First-principles data

formula	symmetry	case	method	remark	magnetization M [μB/atom]
ZrCo2As2	I4/mmm	on the lattice of ZrCo2P2	DFT-r2SCAN	-	0.3
cubic CaLaCoGa	F4̄3m, #216	-	mBEEF	not the ground state	0.3
tetragonal Co₂Ni₃Ag	P4/mmm, #123	ε_biax = -1.5% in the (001) plane	MGGAC	-	1.0
ZrNi2Sn	Fm-3m	on the lattice of NbNi2Sn	DFT (LDA)	-	0.0